Computed values

[MACE-MPA-0 (machine-learned potential)] Ta3Nb4Fe in P4/mmm, Mo substituting for Nb (14-fold site), 1 in 16: ΔE_sub = 0.28 eV